First-principles data

orthorhombic Nb8BaO14 (#55); Boltzmann equation in r2SCAN; fractional contribution of intermode tunnelling to κ_ph at room temperature from the phonon Boltzmann equation in r2SCAN 6.85 %; max-to-min anisotropy ratio of the phonon thermal conductivity at room temperature from r²SCAN BTE calculations 1.46; smallest principal value of the lattice thermal conductivity tensor at room temperature from the Boltzmann transport equation with r²SCAN 5.38 W/(m K); mean relative spectral width of the phonon modes at room temperature from Boltzmann transport theory at the r²SCAN level 1.25 %; r2SCAN BTE lattice thermal conductivity at room temperature, averaged over x, y and z 6.52 W/(m K)
monoclinic AlAgSeS (#9); Boltzmann equation in r2SCAN+rVV10; fractional contribution of intermode tunnelling to κ_ph at room temperature from the phonon Boltzmann equation in r2SCAN 17.33 %; max-to-min anisotropy ratio of the phonon thermal conductivity at room temperature from r²SCAN BTE calculations 1.27; smallest principal value of the lattice thermal conductivity tensor at room temperature from the Boltzmann transport equation with r²SCAN 0.67 W/(m K); mean relative spectral width of the phonon modes at room temperature from Boltzmann transport theory at the r²SCAN level 4.41 %; r2SCAN BTE lattice thermal conductivity at room temperature, averaged over x, y and z 0.73 W/(m K)
orthorhombic Y2BaS4 (#62); Boltzmann equation in r2SCAN; fractional contribution of intermode tunnelling to κ_ph at room temperature from the phonon Boltzmann equation in r2SCAN 6.52 %; max-to-min anisotropy ratio of the phonon thermal conductivity at room temperature from r²SCAN BTE calculations 2.07; smallest principal value of the lattice thermal conductivity tensor at room temperature from the Boltzmann transport equation with r²SCAN 2.31 W/(m K); average frequency-normalised phonon broadening at room temperature at the r2SCAN level 1.6 %; r2SCAN BTE lattice thermal conductivity at room temperature, averaged over x, y and z 3.14 W/(m K)
hexagonal Tb2CTe (#194); Boltzmann equation in r2SCAN; fractional contribution of intermode tunnelling to κ_ph at room temperature from the phonon Boltzmann equation in r2SCAN 2.95 %; mean relative spectral width of the phonon modes at room temperature from Boltzmann transport theory at the r²SCAN level 2.42 %